Calculations on hexagonal WGaAl₄ intermetallic in P6₃22 with r2SCAN meta-GGA yield an absorptive part of the interband relative permittivity at 0.5 eV of 15, an absorptive part of the interband relative permittivity at 0.75 eV of 17, an absorptive part of the interband relative permittivity at 1 eV of 24, an absorptive part of the interband relative permittivity at 1.25 eV of 21, an absorptive part of the interband relative permittivity at 1.5 eV of 31 and an absorptive part of the interband relative permittivity at 2 eV of 29.
Calculations on tetragonal BaCu₂As₂ (barium copper arsenide) in I4/mmm with r2SCAN meta-GGA yield an absorptive part of the interband relative permittivity at 0.5 eV of 33, an absorptive part of the interband relative permittivity at 0.75 eV of 39, an absorptive part of the interband relative permittivity at 1 eV of 19, an absorptive part of the interband relative permittivity at 1.25 eV of 8.0, an absorptive part of the interband relative permittivity at 1.5 eV of 4.4 and an absorptive part of the interband relative permittivity at 2 eV of 3.2.
With r2SCAN meta-GGA, we obtain for MgCu4Sn-type YMgNi₄ an absorptive part of the interband relative permittivity at 3 eV of 9.3 and an absorptive part of the interband relative permittivity at 5 eV of 9.1.
With r2SCAN meta-GGA, we obtain for orthorhombic Lu₃Cu₄Si₄ (lutetium copper silicide) in Immm an absorptive part of the interband relative permittivity at 0.5 eV of 41, an absorptive part of the interband relative permittivity at 0.75 eV of 20, an absorptive part of the interband relative permittivity at 1 eV of 17, an absorptive part of the interband relative permittivity at 1.25 eV of 15, an absorptive part of the interband relative permittivity at 1.5 eV of 15 and an absorptive part of the interband relative permittivity at 2 eV of 21.
Calculations on tetragonal ScZrPd₂ intermetallic in P4/mmm with r2SCAN meta-GGA yield an absorptive part of the interband relative permittivity at 0.5 eV of 47, an absorptive part of the interband relative permittivity at 0.75 eV of 29, an absorptive part of the interband relative permittivity at 1 eV of 27, an absorptive part of the interband relative permittivity at 1.25 eV of 22, an absorptive part of the interband relative permittivity at 1.5 eV of 16 and an absorptive part of the interband relative permittivity at 2 eV of 6.9.
Calculations on Zr2RhAu in P4/mmm with r2SCAN meta-GGA yield an absorptive part of the interband relative permittivity at 3 eV of 8.5 and an absorptive part of the interband relative permittivity at 5 eV of 11.
Calculations on tetragonal Ca₂YZn intermetallic in P4mm with r2SCAN meta-GGA yield an absorptive part of the interband relative permittivity at 3 eV of 4.2 and an absorptive part of the interband relative permittivity at 5 eV of 4.0.
With r2SCAN meta-GGA, we obtain for VCo2Zn in Fm-3m an absorptive part of the interband relative permittivity at 0.5 eV of 17, an absorptive part of the interband relative permittivity at 0.75 eV of 18, an absorptive part of the interband relative permittivity at 1 eV of 30, an absorptive part of the interband relative permittivity at 1.25 eV of 32, an absorptive part of the interband relative permittivity at 1.5 eV of 31 and an absorptive part of the interband relative permittivity at 2 eV of 32.